Calculated properties

formula  system  functional  remark  result
HCl adsorbed on CoSi2(110) exposing both Co and Si atoms  -  rev-vdW-DF2  this method missed its lab check  adsorption energy (negative values indicate binding) -0.28 eV
Ru (0001), bare  HfCl4 adsorbed on a full inhibitor layer of diethyl disulfide (bound by Et2S2 → 2 C2H5S*; 2.5 per nm²), less one molecule per cell,, A = 1.57 nm² per cell  optB88-vdW//r2SCAN+rVV10  not checked against measurements  molecular adsorption energy (negative if bound) -2.71 eV
Si on Al's site in a stack of amorphous Al2O3 between TiN(001) electrodes with 5.2 more O per nm²  distance to the outermost electrode plane 2.2 Å, interface 1, neighbours: 1 N, 5 O, sheet density 8.6×10¹³ cm⁻²  r2SCAN  one site in one model  number of electrons transferred from the defect to the electrode (Bader) 0.35; distance from the Si atom to its nearest bonded neighbour, O 1.71 Å; net atomic charge of Si from Bader analysis 3.28 e
surface reaction CH3CH2OH_ads → CH3CHOH_ads + H_ads on Ir(111) with 11.6 × 10¹⁴ cm⁻² of preadsorbed F  in-plane cell area 1.03 nm²  harmonic transition-state theory on r2SCAN+rVV10//rev-vdW-DF2  the same calculation in rev-vdW-DF2 missed its lab check on clean surfaces' barriers; any barrier to entering the layer is left out  log10(s_r) at 300 °C, with s_r the reactive sticking coefficient without blocking by the layer 0.0